[DFT (r2SCAN)] GeO3Pb (space group R-3, no. 148): lowest optical vibration at Γ = 85 cm⁻¹, highest vibration at Γ, without the longitudinal shift = 722 cm⁻¹
[DFT (r2SCAN)] AlGd3O6 (space group Cmc2_1, no. 36): lowest optical vibration at Γ = 73 cm⁻¹
[r2SCAN+rVV10] Sb2TeS2 (space group R3m): lowest optical vibration at Γ = 35 cm⁻¹, highest vibration at Γ, with the longitudinal shift = 254 cm⁻¹, static permittivity across the layers = 16.73
[r2SCAN+D4] Bi4STe5 (space group Cm, no. 8): lowest optical vibration at Γ = 32 cm⁻¹, highest vibration at Γ, with the longitudinal shift = 219 cm⁻¹, static permittivity across the layers = 19.14
[r2SCAN+rVV10] LaS3Sb (space group P2_1/c, no. 14): lowest optical vibration at Γ = 27 cm⁻¹, highest vibration at Γ, with the longitudinal shift = 369 cm⁻¹, mean frequency of the polar vibrations = 59 cm⁻¹
[r2SCAN+U] GdO8TlW2 (space group C2/c, no. 15): lowest optical vibration at Γ = 45 cm⁻¹
[r2SCAN+U] tetragonal MoNiO6Sr2: lowest optical vibration at Γ = 35 cm⁻¹
[r2SCAN+D4] CdMoO6Te (space group P-42_1m, no. 113): lowest optical vibration at Γ = 44 cm⁻¹, highest vibration at Γ, with the longitudinal shift = 979 cm⁻¹, static permittivity across the layers = 7.48
[r2SCAN+rVV10] β-CdIn2Se4 (space group I-4, no. 82): lowest optical vibration at Γ = 58 cm⁻¹, top vibration frequency = 232.6 cm⁻¹
[r2SCAN+U] FeLi4O6Sb (space group C2, no. 5): lowest optical vibration at Γ = 130 cm⁻¹
[r2SCAN+rVV10] Mg4MnSe5 (space group I-4): lowest optical vibration at Γ = 81 cm⁻¹
[r2SCAN+U] γ-Fe2O6W: lowest optical vibration at Γ = 39 cm⁻¹